crystal, system, method, remark, H2O adsorption energy per cell relative to the bare film (negative = favorable) [eV]
polar o-phase (Pca21) ZrO2 (101) film with 8 layers of metal ions and vacuum on both sides, "polar axis ∥ c, H2O adsorbed on both sides (4 per side per 37 Å² cell), the positive side losing 1 H⁺ per cell to the negative side", PBEsol on r2SCAN+rVV10 geometries, not checked against measurements; the bare film is only metastable, -11.005